Computed values

At the r2SCAN meta-GGA level, Eu5Re2O12 in #12 shows an electrons per atom (filled shells, O 2p) of 4.8 and a band centre from the Fermi level (filled shells, O 2p) of -4.23 eV.